Formula & System & Method & Remark & Work function [eV] \\
\hline
Ni$_2$PClBr$_2$ & atomically thin sheet, -1.5% uniaxial strain in its plane, at right angles to a shortest lattice vector & RPBE & doubtful & 5.64 \\
ordered W$_{0.5}$Mo$_{0.5}$Se$_3$ & atomically thin sheet & HSEsol & doubtful: this k-mesh is coarse for a metal & 5.23 \\
SbVSe4 & sheet, +1.6% uniaxial strain in its plane, at right angles to a shortest lattice vector, other dimensions held & LDA & - & 5.39 \\
GeSc$_2$SeTe$_3$ & atomically thin sheet & GGA-PBEsol & doubtful & 4.81 \\
tantalum disulphide & atomically thin sheet, +2% biaxial strain in its plane & GGA-PBE & - & 5.05 \\
TaSTe & atomically thin sheet, +4% biaxial strain in its plane & GGA-PBEsol & doubtful & 4.30 \\
titanium(IV) selenide & atomically thin sheet, -1% biaxial strain in its plane & GGA-PBE & - & 5.31 \\
CuCl2 & sheet, +1% biaxial strain in its plane & GGA-PBE & doubtful & 6.51 \\